{"formula": "EI fragmentation SiCl(NCO) + e⁻ → [NCO]⁺ + SiCl + 2e⁻ (gas phase)", "xc": "r²SCAN-D4//ωB97X-D3(BJ)", "remark": "not checked against measurements", "thermochemical onset at 0 K [eV]": 16.35}
{"formula": "gas-phase reaction Si(GeH3)(OMe)3 → Si(OMe)3 + GeH3", "xc": "a collision-limit estimate on PBE0-D3(BJ)", "remark": "not checked against measurements", "log₁₀ of the upper-bound high-pressure-limit rate coefficient in s⁻¹ at 200 °C": -16.2, "log₁₀ of the upper-bound high-pressure-limit rate coefficient in s⁻¹ at 300 °C": -10.2, "log₁₀ of the upper-bound high-pressure-limit rate coefficient in s⁻¹ at 400 °C": -6.0}